Calculated properties

Formula  Space group  System  Method  Remark  Static dielectric constant  measured
CsRb2SbF6  R3  -  r2SCAN+D4  -  7.9  -
Mg2Cd3SSe4  R3m  -  DFT (r2SCAN)  -  8.4  -
BaCu2O2  I41/amd  -  DFT (r2SCAN)  -  14.7  -
Ag2GaBSSe3  P1  -  DFT-PBEsol  doubtful  11.8  -
Ca2AlNbO6  I4/m  -  DFT-PBEsol  -  30.8  CaAl0.5Nb0.5O3 (alloy, perovskite): static permittivity = 23
BNbO4  F-43m  +1% biaxial strain in the (001) plane  DFT (r2SCAN)  -  5.5  -
Sb2SO6  C2/c  -  DFT-PBEsol  -  19.5  -
Ti3Pt3Ge2Pb  I-4m2  -  DFT (r2SCAN)  doubtful  24.6  -